Computed values

crystal & case & method & remark & principal ¹³C hyperfine coupling constant of smallest magnitude [MHz] & ¹³C hyperfine principal value A2 (intermediate in magnitude) [MHz] & ¹³C hyperfine principal value Azz (largest in magnitude) [MHz] & core-polarization contribution to the ¹³C isotropic hyperfine coupling constant [MHz] \\
\hline
4H-silicon carbide & C-on-Si antisite complexed with Ga replacing Si (C_Si–Ga_Si), 4H polytype, charge 0, spin 1/2, on the hexagonal site of Si and the quasi-cubic site of Si, about Cs symmetry, nucleus: C with 1 C at 1.59 Å, 2 Si at 1.93 Å and 1 Ga at 2.20 Å, with the most spin & HSE06 hybrid DFT & - & 7.42 & 9.04 & 132 & -48.7 \\
cubic diamond (carbon) & Y substitutional (Y_C), charge +2, spin 3/2, about C3v symmetry, nucleus: C with 3 C at 1.48 to 1.51 Å and 1 Y at 2.00 Å, with the most spin, mean of 3 alike & HSE06 hybrid DFT & the ground state is unsure & 16.7 & 17.0 & 86.2 & -27.2 \\